Crystal; Symmetry; System; Method; Remark; Result
Mn3S4; Fd-3m; +3.6% biaxial strain in the (111) plane, other dimensions held; MACE-MPA-0 (machine-learned potential); -; "E_strained − E_unstrained 8.662 meV/atom; average in-plane normal stress (+ tensile, − compressive) 1.902 GPa"
Sn4Ge2SeTe5; #156; +1.5% biaxial strain in the (0001) plane; DFT (PBEsol); -; "E_strained − E_unstrained 2.956 meV/atom; average in-plane normal stress (+ tensile, − compressive) 1.090 GPa"
Rb2NaAgTi2O6; #5; -; DFT (r2SCAN); -; "length of lattice vector a 5.932 Å; lattice constant b 11.12 Å; lattice constant c 5.562 Å; calculated density 4.482 g/cm3; mean nearest-neighbour (NN) spacing 2.090 Å; interaxial angle β in the conventional cell 94.75 deg"
SrFeCO2; #123; -3% uniaxial strain along [001]; DFT (PBEsol); doubtful; E_strained − E_unstrained 14.26 meV/atom
Ag2CuBi; Pmm2; -; SevenNet-l3i5 (machine-learned potential); -; volume 19.8 Å³ per atom
In3PAs2; #119; -; DFT (PBE); -; "length of lattice vector a 4.326 Å; lattice constant c 18.31 Å; calculated density 5.093 g/cm3; mean nearest-neighbour (NN) spacing 2.637 Å"
stannic oxide; -; ultrathin sheet; DFT (PBEsol); -; average two-dimensional elastic modulus E_2D 125.8 N/m
Ba2TiPbO6; #225; -; hybrid DFT (HSE06); -; computed smallest direct gap 2.972 eV
MnCoPt3Ni3; #25; -; PET-OMat-S (machine-learned potential); -; bulk modulus B 173 GPa
WSiGe; #153; +1.5% uniaxial strain along [0001]; DFT (r2SCAN); -; "E_strained − E_unstrained 3.014 meV/atom; σ (uniaxial, tension positive) 4.441 GPa"
In2CS; P3m1; -; PET-OMAD-S (machine-learned potential); -; formation enthalpy 0.26 eV/atom
aluminum monosulfide; -; ultrathin sheet; optB88-vdW; -; computed E_gap 2.24 eV